Calculated properties

| crystal | space group | system | theory | result |
|---|---|---|---|---|
| Sr2LuBiO6 | P21/c | - | r2SCAN | volume 14.5 Å³/atom |
| Bi₁₅CrO₄₈Y₁₆ | P1 | - | r2SCAN | shear modulus 36 GPa; Young's modulus 87 GPa |
| AgCdInSe₃ | Cm | - | r2SCAN+rVV10 | volume 27.9 Å³/atom |
| LiNd₂O₆Ru | P2₁/c | (100) facet | r2SCAN | surface energy 1.17 J/m2 |
| InSiTe₃ | R3̄ | - | r2SCAN+rVV10 | density 5.58 g/cm³; energy above competing phases -39 meV/atom; cohesive energy 3.29 eV/atom |
| AuCd₁₅Hg₁₆O₁₆Se₁₆ | P1 | - | HSE06 | theoretical band gap 0.27 eV |
| Chevrel phase CaMo₆S₈ | - | (112̄0) facet | r2SCAN | surface energy 0.52 J/m2 |
| AsRuTe | P2₁/c | - | r2SCANh | energy of formation -0.55 eV/atom |